| Formula | Symmetry | Theory | D(E) averaged from about 0.4 eV below to about 0.4 eV above EF [states/eV per atom] |
|---|---|---|---|
| WTi2IrO8 | Cmm2, No. 35 | r²SCAN | 0.220 |